formula & symmetry & case & theory & remark & specific surface energy [J/m²] \\
\hline
indium metaphosphate (InP3O9) & Cc & (111) facet & r2SCAN & may be polar & 0.99 \\
MgZnGe2As4 & I-4 & (211) facet & r2SCAN+rVV10 & - & 0.87 \\
nickel vanadium oxide Ni4V2O9 & P-3c1 & (0001) facet & r2SCAN+U & - & 1.15 \\
lithium magnesium fluoride Li2MgF4 & P4122 & (210) facet & r2SCAN+rVV10 & - & 0.82 \\